[r²SCAN-D4/SMD//B3LYP-D4 with no outer waters] aqueous conversion of [B(C4H4O6)(OH)] (trigonal planar, singlet, ligand bound by 2 alcohol O, protonated at carboxyl O ×2) to [B(C4H4O6)(OH)(H2O)] (tetrahedral, singlet, ligand bound by 1 alcohol O and 1 carboxyl O, protonated at alcohol O and carboxyl O), balanced by liquid water; ligand, in any protonation state: L-tartrate (remark: not checked against measurements): standard Gibbs energy change at 25 °C = 3.7 kJ/mol
[r²SCAN+rVV10] bare Cu(111) slab, surface Cu atom (bonded to 9 Cu, and to B of the adsorbate; level with the adsorbate-free surface's top heavy atom; one of 2 alike) beside intact adsorbed BCl2, adsorbed at a surface density of 1.14 × 10¹⁴ per cm²: shortest bond length Cu-Cu = 2.49 Å, longest bond length Cu-Cu = 2.54 Å, bond length Cu-B (to the adsorbate) = 2.10 Å
[DFT-PBEsol] Nb (Im-3m), Zn on Nb's site (remark: this method makes the host too soft in shear; this method missed its lab check): change in formation energy at a hydrostatic volume change of -1.5% = -64 meV, change in formation energy at a hydrostatic volume change of +1.5% = 58 meV, change in formation energy at -2% biaxial strain in the (110) plane = -59 meV, change in formation energy at +2% biaxial strain in the (110) plane = 42 meV, change in formation energy at -1% strain under uniaxial stress along [100] = -17 meV, change in formation energy at +1% strain under uniaxial stress along [100] = 8 meV
[r²SCAN with HSE06 band edges] LiNbO3-type lithium metatantalate, As_{i} center (remark: a lower state may be missing; an unsure finite-size correction; the host's gap is unsure; the guest may have taken a host atom's site): transition level above valence band (+5/+3) = 2.62 eV, transition level below conduction band (+5/+3) = 2.81 eV
[CCSD(T)//ωB97X-D3(BJ)] the gas-phase dissociative ionization e⁻ + SiH3(dmp) → SiH2(dmp)⁺ + H + 2 e⁻, dmp: 3-dimethylaminopropyl (remark: not checked against measurements): thermochemical threshold energy at 0 K = 7.97 eV
[transition-state theory on HSE06-D3(BJ)//r²SCAN+rVV10] β-Si3N4(0001) with surface group densities of 6.0 nm⁻² (OH) and 6.0 nm⁻² (NH), reaction O-H* + SiMe3(NMe2) → O-SiMe3* + HNMe2 (SiMe3(NMe2) = (dimethylamino)trimethylsilane), surface cell area 1.50 nm², p = 10 Pa (remark: r2SCAN+rVV10 missed its lab check on sticking probabilities; a higher saddle may lie on the way; the saddle covers only part of the step; the slab has a lower form): Arrhenius activation energy of the reaction from the adsorbed state (250 °C) = 0.73 eV, log10 of the rate constant of the reaction from the adsorbed state in s⁻¹ (250 °C) = 3.7, log10 of the reverse rate constant in s⁻¹ (250 °C) = -1.9, log10 of the reaction probability per collision (250 °C) = -5.2
[r²SCAN+rVV10] one Ni atom on a free-standing trigonal-prismatic (1H) MoSe2 monolayer missing one Se atom from its upper face (remark: this method missed its lab check): binding energy (at its deepest site, against the free atom, positive if bound) = 4.27 eV, energy relative to the free atom (at the transition state for passing through) = -1.69 eV, energy relative to bulk Ni (at its deepest site) = 0.58 eV, energy relative to bulk Ni (at the transition state for passing through) = 3.16 eV, energy relative to an adatom on the pristine sheet (at its deepest site) = -1.42 eV, energy relative to an adatom on the pristine sheet (at the transition state for passing through) = 1.16 eV
[r²SCAN+rVV10] a free-standing (100) film of 4 cation layers cut from rutile (P42/mnm) GeO2, bare (remark: not checked against measurements): effective coordination number in cation layer 1 (counted from the surface, mean of both faces) = 4.8, effective coordination number in cation layer 2 (counted from the surface, mean of both faces) = 6.0
[DFT-r2SCAN] amorphous 1:1:4 indium-gallium-zinc oxide, O atom (bonded to 3 In and 1 Zn; 3.60 Å from the defect) at interstitial H (charge -1; as a hydroxyl; nearest metals Zn at 2.2 Å, Zn at 2.7 Å, In at 2.7 Å, Zn at 2.7 Å and Zn at 2.8 Å) (remark: not checked against measurements; a learned potential made the glass; it may ionize in a larger cell; metals trap two of the electrons, and in HSE06 such forms are almost never as stable as charge +1; without the cell's charged background, about 0.2 eV higher per unit of positive charge; with the core hole its sign may differ): initial-state O 1s binding-energy shift (relative to its element's mean in the defect-free film) = -0.02 eV, initial-state O 1s binding-energy shift (relative to the same atom without the defect) = 0.11 eV
[rev-vdW-DF2//r²SCAN+rVV10] HNEt2 adsorbed on bare Ge(100), with buckled dimers (p(2×2)), non-dissociative adsorption, θ = 0.78 nm⁻² (remark: the same calculation in r2SCAN+rVV10 missed its lab check): adsorption energy (negative if bound) = -1.35 eV
[DFT-r2SCAN] beta-gallium sesquioxide, v_{Ga}–H_{i} complex, charge -1, at a 4-fold site of Ga, Cs symmetry, atom: the defect's H, with 1 O as neighbours: distance H···O (to the nearest acceptor that the O-H faces) = 2.16 Å, distance O···O (to the nearest acceptor that the O-H faces) = 2.98 Å, angle O-H···O (to the nearest acceptor that the O-H faces) = 140 degrees
[r²SCAN-D4//ωB97X-D3(BJ)] gas-phase dissociative ionization e⁻ + AlMe(OH)2 → AlMe(OH) + OH⁺ + 2 e⁻ (remark: not checked against measurements): thermochemical threshold energy at 0 K = 18.33 eV
[DFT-HSE06] HfO2 on Si(001), Si atom (bonded to 1 H at 1.48 Å and 3 Si at 2.34 to 2.40 Å; 0.6 Å into the Si from the interface) in a stack (remark: one small model of the interface): intrinsic-atomic-orbital (IAO) charge of Si (ground state) = 0.05 e
[DFT-r2SCAN] a-InGaZnO4 (cooling rate 3 K/ps), Ga atom (bonded to 4 O; 3.24 Å from the defect) at an O vacancy (charge +2; the missing O was bonded to 1 In and 2 Ga; nearest metals Ga at 2.2 Å, In at 2.5 Å, Ga at 2.7 Å, Ga at 3.2 Å and In at 3.7 Å) (remark: such values missed their lab check; a learned potential made the glass; includes a lasting rearrangement of the glass): quadrupole coupling C_Q of ⁷¹Ga = 30.7 MHz, field-gradient asymmetry η = 0.66
[r²SCAN ΔSCF on HSE06 geometries] SiO2/4H-SiC (polar faces), O atom (bonded to 2 Si at 1.58 to 1.75 Å with an angle of 155°; 2.3 Å from the defect's centre; 1.6 Å into the amorphous SiO2 from the interface at the C face (000-1) of 4H-SiC) at interstitial H (charge -1; 1.7 Å into the amorphous SiO2 from the interface at the C face (000-1) of 4H-SiC) in a stack (remark: atoms' shifts narrowly missed their lab check; one small model of the interface; atoms move off their sites): core-level O 1s binding-energy shift (relative to the same atom without the defect) = -1.79 eV
[r²SCAN + dilute-defect thermodynamics with r²SCAN vibrations] TiSi2 (Fddd), Si vacancy, with a the shortest axis and c the longest (remark: this method missed its lab check on diffusion in compounds): log10 of the equilibrium concentration per lattice site at 400 °C (stoichiometric crystal) = -16.8, log10 of the equilibrium concentration per lattice site at 400 °C (0.2 at.% excess Si) = -22.8, log10 of the equilibrium concentration per lattice site at 400 °C (0.2 at.% excess Ti) = -12.3
[DFT-r2SCAN] CoSi2 (Fm-3m), Au migration by the interstitial mechanism: Bader charge of Au (at the transition state) = -1.32 e, magnetic moment of Au (at the transition state) = 0.0 μB, relaxation volume (at the transition state) = 23.8 Å³, shortest Au-Si distance (at the transition state) = 2.33 Å, shortest Au-Co distance (at the transition state) = 2.55 Å
[optB88-vdW on rev-vdW-DF2 geometries] adsorbate-free Ta(110) surface, ordered monolayer of the thiol C4H10S (R-SH → RS* + ½ H2, R = butyl), areal density 5.21 nm⁻², 2-molecule supercell (remark: not checked against measurements; noisy by about 0.05 eV): work function of the uncoated surface = 4.99 eV
[r²SCAN ΔSCF] amorphous In-Ga-Zn oxide (In:Ga:Zn = 2:1:1), Ga atom (neighbours O at 1.80, 1.83, 1.86 and 1.89 Å; nearest metal Ga at 3.13 Å; 2.51 Å from the defect) at interstitial H (charge +1; as a hydroxyl; nearest metals Ga at 2.5 Å, In at 2.7 Å, In at 3.0 Å, In at 3.3 Å and Zn at 3.5 Å) (remark: not checked against measurements; a learned potential made the glass; without the cell's charged background, about 0.2 eV higher per unit of positive charge): core-level Ga 2p binding-energy shift (relative to its element's mean in the defect-free film) = 0.51 eV
[DFT-PBEsol] rock-salt ZrN (Fm-3m), Ge on Zr's site (remark: not checked against measurements): change in formation energy at a hydrostatic volume change of -1.5% = 25 meV, change in formation energy at a hydrostatic volume change of +1.5% = -34 meV, change in formation energy at -2% biaxial strain in the (001) plane = 19 meV, change in formation energy at +2% biaxial strain in the (001) plane = -97 meV, change in formation energy at -1% strain under uniaxial stress along [100] = 9 meV, change in formation energy at +1% strain under uniaxial stress along [100] = -17 meV
[r²SCAN+rVV10] amorphous SiO2 with one OH group to six Si (modelled as Si36O75H6), reaction Si-OH + H2 → Si-H + H2O of one molecule with one Si-OH bond, at one 1.62 Å bond picked as typical, with the attacked Si bonded to 4 O, and the leaving O to 1 H and 1 Si at an angle of 116° to the bond, at the transition state (remark: the glass is a bond-switching model): imaginary wavenumber with the rest of the glass held still = 1152 cm-1, distance from the attacked Si to the leaving O = 1.84 Å, distance from the attacked Si to the molecule's attacking H = 1.66 Å, distance from the molecule's attacking H to the transferred H = 1.08 Å, distance from the leaving O to the transferred H = 1.17 Å
[DFT-r2SCAN] F occupying the oxygen site in amorphous 5:1:3 In-Ga-Zn oxide, at an O site originally bonded to In at 2.07 Å, Zn at 2.15 Å, In at 2.23 Å, In at 2.34 Å, Fermi level at the conduction band minimum, against ½F2 and ½O2 (remark: a learned potential made the glass; not checked against measurements; one site in one model; may include the glass's own relaxation; in a larger cell the conduction band may take its electrons; includes a lasting rearrangement of the glass): formation energy (charge -1) = 0.41 eV
[B3LYP-D4/C-PCM] second transition state in the aqueous cleavage of the Si-N bond of Si(NH2)2F-NH2 (a cluster model of silicon nitride) by HF with H3O⁺, 3 further explicit waters, etchant at 1 mol/L, its parts already together, associative path; at this point: Si-O forms: Si-N distance (bond to the leaving group) = 1.921 Å, magnitude of the imaginary frequency = 106 cm-1, Si-O distance (forming bond) = 2.576 Å, angle between the forming bond and the bond to the leaving group = 90 degrees
[HSE06-D3//r²SCAN+rVV10] MgCp2 adsorbed on Si(100)-(2×1), with one H on each dimer atom, non-dissociative adsorption, θ = 0.85 nm⁻² (remark: not checked against measurements): adsorption energy (negative if bound) = -0.62 eV
[HSE06-D3(BJ)//r²SCAN+rVV10] amorphous SiO2 surface with an OH density of 4.1 nm⁻², reaction [C2H3O2]* + Ru(EtCp)(dmpd) → dmpd* + [C2H3O2]Ru(EtCp)* (Ru(EtCp)(dmpd) = (2,4-dimethylpentadienyl)(ethylcyclopentadienyl)ruthenium) at a full inhibitor layer of acetic acid (bound by AcOH + OH* → C2H3O2* + H2O; 3.4 per nm²), slab cell with a surface area of 1.45 nm² (remark: not checked against measurements; a higher saddle may lie on the way; from a constrained structure, not a true saddle; one patch of a glass that a learned potential made; the slab has a lower form): transition-state energy (relative to the separated reactants) = 2.36 eV
[scalar-relativistic CCSD(T)] isolated neutral Mg–Ir atom pair, zero of energy at infinitely separated atoms, lowest electronic state obtained (remark: not checked against measurements; lacks spin-orbit coupling, which matters here; less sure, as one determinant describes the pair poorly): interaction energy (1.8 Å apart) = 2.146 eV
[ωB97X-D3(BJ)] intermediate of the gas-phase abstraction MoO2Br2 + SiH3 → MoO2Br + SiH3Br, doublet, with both the old and the new bonds, off the path: Mo-Br distance (bond that the reaction breaks) = 2.60 Å, Mo-Br Mayer bond order (bond that the reaction breaks) = 0.50, Si-Br distance (bond that the reaction forms) = 2.29 Å, Si-Br Mayer bond order (bond that the reaction forms) = 0.89
[LAK on r²SCAN geometries] amorphous Ga-Zn-O with Ga:Zn = 1:2, O atom (neighbours Ga at 1.80 Å (which has 3 O), Zn at 1.87 Å (4 O), Zn at 1.91 Å (4 O); 2.91 Å from the defect) at an O vacancy (charge +1; the missing O was bonded to 2 Ga and 1 Zn; nearest metals Ga at 1.7 Å, Zn at 1.9 Å, Zn at 2.5 Å, Ga at 3.2 Å and Zn at 3.6 Å) (remark: a learned potential made the glass; this form is never the stable one in HSE06): net s spin on the atom (in its PAW sphere) = 0.005 electrons, net p spin on the atom (in its PAW sphere) = 0.056 electrons
[DFT-r2SCAN] wurtzite AlN co-doped with Ca (33.3% of cation sites) and Ta (16.7% of cation sites), zero stress, single Al24Ca16Ta8N48 SQS, monodomain state (remark: not checked against measurements): piezoelectric constant e31 = -0.35 C/m², piezoelectric constant e15 = -0.26 C/m², piezoelectric constant e31,f of a clamped film = -1.67 C/m²
[TASK] oxygen vacancy near the a-HfO2/a-Al2O3 interface, at a depth of 1.7 Å in amorphous HfO2 from interface 2, with 1 Al and 2 Hf nearest neighbors (remark: one site in one model; the glass itself may hold the carrier; not converged with the cell's size; the same calculation in HSE06 missed its lab check): transition level above valence band of amorphous HfO2 (0/-1) = 4.39 eV
[r²SCAN-D4/SMD//B3LYP-D4 with 12 explicit outer waters] the aqueous equilibrium [Ni(H2O)6]²⁺ + C6H6NO6³⁻ ⇌ [Ni(C6H6NO6)(H2O)2]⁻ + 4 H2O, ligand, in any protonation state: nitrilotriacetate (remark: the same calculation in ωB97M-V/SMD missed its lab check; the method's mean absolute error on like measurements is 1.9 log units): log10 of the binding constant at 25 °C = 21.9
[r²SCAN-D4//ωB97X-D3(BJ)] gaseous LaCl2I, name: dichloroiodolanthanum (remark: not checked against measurements; probably a little low, as the bonds to iodine come out too short): vertical electron affinity = 1.53 eV, anion vertical detachment energy = 1.74 eV